1. bare ruthenium(0001), reaction Ti(NMe2)4 → C8H23N4Ti* + H* (by C-H scission; Ti(NMe2)4 = tetrakis(dimethylamido)titanium) at a full inhibitor layer of acetylacetone (enol) (bound by Hacac → C5H7O2* + ½ H2; 2.5 per nm²), 1.57 nm² cell: r²SCAN+rVV10 (remark: the inhibitors move aside, over an unknown barrier) length of the reacting C–H bond in the transition-state structure 1.65 angstrom, length of the reacting H–Ru bond in the transition-state structure 2.11 angstrom, length of the reacting C–Ru bond in the transition-state structure 3.04 angstrom
2. bare W(110), reaction Hf(NMe2)4 → C8H23HfN4* + H* (by C-H scission; Hf(NMe2)4 = tetrakis(dimethylamido)hafnium) at a full inhibitor layer of trichloro(propyl)silane (bound by Si(nPr)Cl3 → SiC3H7* + 3 Cl*; 1.3 per nm²), 1.48 nm² cell: r²SCAN+rVV10 (remark: the inhibitors move aside, over an unknown barrier) length of the reacting C–H bond in the transition-state structure 1.62 angstrom, length of the reacting H–W bond in the transition-state structure 1.81 angstrom, length of the reacting C–W bond in the transition-state structure 2.58 angstrom